Computed values

According to HSE06, Au_Si in beta-silicon nitride (charge +1, spin 1, about C1 symmetry, nucleus: N with 2 Si at 1.69 to 1.70 Å and 1 Au at 2.14 Å, 3.14 Å from the atom with the most spin) has a local p-channel spin population (PAW-sphere projection) of 0.296 electrons.

According to HSE06, Ga on Al's site in alpha-Al2O3 (R-3c) (charge -1, spin 1/2, about C3 symmetry, nucleus: O with 3 Al at 1.81 to 1.92 Å, 2.26 Å from the atom with the most spin, mean of 3 alike) (remark: this charge is never the stable one) has a local p-channel spin population (PAW-sphere projection) of 0.024 electrons.

According to HSE06, As on Si's site next to C on O's site in α-quartz SiO2 (P3221) (charge 0, spin 1/2, about C1 symmetry, nucleus: O with 2 Si at 1.60 to 1.61 Å, 2.87 Å from the atom with the most spin) has a local p-channel spin population (PAW-sphere projection) of 0.014 electrons.

According to HSE06, B on Si's site next to interstitial H in Si2N2O (Cmc21) (charge -1, spin 1/2, about C1 symmetry, nucleus: O with 2 Si at 1.62 Å, 2.49 Å from the atom with the most spin) (remark: this charge is never the stable one) has a local p-channel spin population (PAW-sphere projection) of 0.013 electrons.

According to HSE06, N_Ga in gallium nitride (GaN) (charge -1, spin 1/2, about Cs symmetry, nucleus: N with 2 N at 1.46 Å, part of the defect and with the most spin) has a local p-channel spin population (PAW-sphere projection) of 0.504 electrons.

According to HSE06, C on Al's site in wurtzite AlN (P63mc) (charge +2, spin 1/2, about Cs symmetry, nucleus: N with 3 Al at 1.88 to 1.90 Å, with the most spin) has a local p-channel spin population (PAW-sphere projection) of 0.520 electrons.

According to HSE06, Ge on Zr's site in monoclinic ZrO2 (P21/c) (charge -1, spin 1/2, about C1 symmetry, nucleus: O with 3 Zr at 2.10 to 2.20 Å, 2.47 Å from the atom with the most spin) (remark: this charge is never the stable one) has a local p-channel spin population (PAW-sphere projection) of 0.037 electrons.

According to HSE06, In_Hf in monoclinic hafnia (charge 0, spin 1/2, about C1 symmetry, nucleus: O with 3 Hf at 2.09 to 2.15 Å and 1 O at 2.33 Å, 2.33 Å from the atom with the most spin) (remark: a lower, rearranged state exists) has a local p-channel spin population (PAW-sphere projection) of 0.256 electrons.